Task: estimate the diffusion Monte Carlo on cohesion (with LDA's fixed nodes) result for rhombohedral Al₃O₃N in R-3m, #166.
Answer: DMC atomization energy per atom 6.20 eV per atom

Q: What does diffusion Monte Carlo on cohesion (with LDA's fixed nodes) give for monoclinic Mg₃Na₂F₈ in C2/m, #12?
A: The DMC atomization energy per atom is 4.62 eV per atom.